orthorhombic platinum silicide (space group Pnma, No. 62), glide by [010] on the (001) slip plane, between atomic planes 0.98 Å apart, axes b < a < c by LDA on r2SCAN geometries (remark: not checked against measurements) → unstable stacking fault energy (relaxed only along the normal) 1636 mJ/m²
cubic zinc telluride (space group F-43m, No. 216), slip by 1/2[1-10] on the (111) plane, in the shuffle set, under 2% tensile biaxial strain in the plane by LDA on r2SCAN geometries (remark: not checked against measurements) → unstable stacking fault energy (relaxed only along the normal) 791 mJ/m²
cubic aluminum arsenide (space group F-43m, No. 216), slip by 1/6[11-2] on the (111) plane, in the glide set, beside an intrinsic fault, as in twinning by PBEsol on r2SCAN geometries (remark: not checked against measurements) → unstable stacking fault energy (relaxed only along the normal, relative to the perfect crystal) 1306 mJ/m², fault energy after the whole slip (relaxed only along the normal, relative to the perfect crystal) 14.2 mJ/m²
Ir (space group Fm-3m), slip by 1/6[11-2] on (111), under 3% compressive strain along the plane's normal, counting the work against that constant stress by r2SCAN (remark: not checked against measurements) → unstable stacking fault energy (relaxed only along the normal) 890 mJ/m², fraction of the slip at the energy's maximum (relaxed only along the normal) 0.56, greatest restoring stress (relaxed only along the normal) 16.15 GPa, fault energy after the whole slip (relaxed only along the normal) 437 mJ/m²
cubic gallium arsenide (space group F-43m, No. 216), slip by 1/6[11-2] on the (111) plane, in the glide set, with 2×10²⁰ free electrons per cm³ by HSE06 on r2SCAN geometries (remark: not checked against measurements) → unstable stacking fault energy (relaxed only along the normal) 1341 mJ/m², fault energy after the whole slip (relaxed only along the normal) 45.1 mJ/m²
Mo (space group Im-3m), slip by [001] on (100) by r2SCAN (remark: not checked against measurements) → unstable stacking fault energy (relaxed only along the normal) 2989 mJ/m², fraction of the slip at the energy's maximum (relaxed only along the normal) 0.5, greatest restoring stress (relaxed only along the normal) 30.57 GPa
BAs (space group F-43m), slip by 1/6[11-2] on (111), in the glide set, under 2% tensile biaxial strain in the plane by r2SCAN (remark: not checked against measurements) → unstable stacking fault energy (relaxed only along the normal) 2279 mJ/m², fraction of the slip at the energy's maximum (relaxed only along the normal) 0.5, greatest restoring stress (relaxed only along the normal) 38.57 GPa, fault energy after the whole slip (relaxed only along the normal) 102 mJ/m²
hexagonal silicon carbide (space group P6_3mc, No. 186), slip by 1/3[2-1-10] on the (0001) plane, 4H polytype, in the shuffle set, with 10×10²⁰ free holes per cm³ by HSE06 on r2SCAN geometries (remark: not checked against measurements) → unstable stacking fault energy (also relaxed sideways) 3994 mJ/m²